Simulation summary

interstitial hydrogen in low-density amorphous InGaZnO4 (5.53 g/cm³), 168-atom sample no. 3, Fermi level at the conduction band minimum, against ½H2; HSE06 (relaxed in HSE06) (remark: a learned potential made the glass; the activation energy is too high, to judge by measurements); lowest formation energy plus long-range migration barrier (charge +1) 0.36 eV